First-principles data

Within PBE, tetragonal chromium nickel thallium selenide CrNi3Tl2Se4 (P-4m2, #115) is found to have a density of states within about 0.2 eV of the Fermi level of 0.926 states/eV per atom, a spin polarisation near the Fermi level of 40.32 % and a largest spin moment on one atom of 2.798 μB.
Within AM05, cubic Zr-Ni-Zn compound ZrNi4Zn (F-43m, #216) is found to have a density of states within about 0.2 eV of the Fermi level of 0.611 states/eV per atom.